DFT-HSE06 gives CsTiO2 (space group I-4, no. 82) an E_g (HSE06) of 1.23 eV.
DFT-HSE06 predicts that RbCr5Te6Se2 (space group C2/m, no. 12) has an E_g (HSE06) of 0.24 eV.
DFT-HSE06 gives La2CuFeO6 (space group P2_1/c, no. 14) an E_g (HSE06) of 1.38 eV.
DFT-HSE06 predicts that PaVF6 (space group Fm-3m, no. 225) has an E_g (HSE06) of 3.36 eV.
DFT-HSE06 gives Ba2NiRhO6 (space group R-3m, no. 166) an E_g (HSE06) of 0.87 eV.
DFT-HSE06 predicts that K5Ni2O6 (space group Cm, no. 8) has an E_g (HSE06) of 1.18 eV.
DFT-HSE06 gives Eu8Cl15F (space group Pm) an E_g (HSE06) of 3.34 eV.
DFT-HSE06 gives CsRb(SCN)2 (space group P1, no. 1) an E_g (HSE06) of 5.19 eV.
DFT-HSE06 gives Pd3S4Cl2 (space group C2/m, no. 12) an E_g (HSE06) of 1.30 eV.
DFT-HSE06 predicts that MnPaF6 (space group Fm-3m, no. 225) has an E_g (HSE06) of 3.49 eV.
DFT-HSE06 predicts that SrEuZr2O6 (space group R32, no. 155) has an E_g (HSE06) of 1.92 eV.
DFT-HSE06 predicts that Cr3ReO8 (space group Cmmm, no. 65) has an E_g (HSE06) of 0.53 eV.
DFT-HSE06 gives NaNiO2 (sodium nickel oxide) (space group Cc, no. 9) an E_g (HSE06) of 1.58 eV.
DFT-HSE06 predicts that PaOF3 (space group R-3c) has an E_g (HSE06) of 5.03 eV.
DFT-HSE06 gives NiRhO3 (space group R-3) an E_g (HSE06) of 0.00 eV.
DFT-HSE06 gives rock-salt nickel oxide an E_g (HSE06) of 4.47 eV. As measured, NiO (Fm-3m) has a band gap of 4.2 eV (probably from optical gap).
DFT-HSE06 predicts that CoCr5S8 (space group I-4m2) has an E_g (HSE06) of 1.43 eV.
DFT-HSE06 gives MnFeAlO4 (space group Imma, no. 74) an E_g (HSE06) of 1.88 eV.
DFT-HSE06 gives wolframite-type MnReO4 (space group P2/c) an E_g (HSE06) of 0.66 eV.
DFT-HSE06 predicts that RbFeO2 (rubidium ferrite) (space group Pna2_1, no. 33) has an E_g (HSE06) of 4.76 eV.
DFT-HSE06 predicts that A-site-ordered perovskite Cu3Mn4ThO12 has an E_g (HSE06) of 0.00 eV.
DFT-HSE06 gives MnV4O5 (space group C2/m, no. 12) an E_g (HSE06) of 2.59 eV.
DFT-HSE06 predicts that LiNi2MnO4 (space group P1, no. 1) has an E_g (HSE06) of 2.76 eV.
DFT-HSE06 predicts that KMoSe2 (space group Cmmm, no. 65) has an E_g (HSE06) of 0.39 eV.
DFT-HSE06 gives LiNi3Ga2O8 (space group R-3m, no. 166) an E_g (HSE06) of 1.59 eV.
DFT-HSE06 gives Ba3Co3O8 (space group P2_1/m, no. 11) an E_g (HSE06) of 2.32 eV.
DFT-HSE06 gives Ag2VO4 (space group C2/m, no. 12) an E_g (HSE06) of 1.02 eV.
DFT-HSE06 gives Li2Cu2Co5O10 (space group P-3m1, no. 164) an E_g (HSE06) of 0.00 eV.
DFT-HSE06 predicts that Sr5Cr4O9 (space group Amm2, no. 38) has an E_g (HSE06) of 2.45 eV.
DFT-HSE06 predicts that FeAlO2 (space group R-3m, no. 166) has an E_g (HSE06) of 0.00 eV.
DFT-HSE06 gives Rb2FeO3 (space group C2/c, no. 15) an E_g (HSE06) of 2.17 eV.
DFT-HSE06 predicts that CsCr(CO3)2 (space group R-3, no. 148) has an E_g (HSE06) of 4.66 eV.